First-principles data

When Co3Pt2Ni3 (P4mm) is calculated with DFT-PBEsol, the a-axis length is 3.599 Å, the lattice parameter c is 7.214 Å, the mass per unit volume is 13.20 g/cm^3 and the average nearest-neighbor distance is 2.533 Å.
We ran DFT-PBEsol on MgZnO2 (R-3m) (-4.5% biaxial strain in the (0001) plane) and found that its E(ε) − E(0) is 48.44 meV/atom and its average in-plane normal stress (+ tensile, − compressive) is -19.03 GPa.